## gaseous P(SiMe3)Cl2⁻, doublet, anion of: dichloro(trimethylsilyl)phosphine
ωB97X-D3(BJ) results
Hirshfeld charge on the P atom: -0.08 e
Hirshfeld charge on the trimethylsilyl ligand: -0.21 e
Hirshfeld charge on each Cl atom: -0.36 e
Hirshfeld spin population on the P atom: 0.70
Hirshfeld spin population on the trimethylsilyl ligand: 0.08
Hirshfeld spin population on each Cl atom: 0.11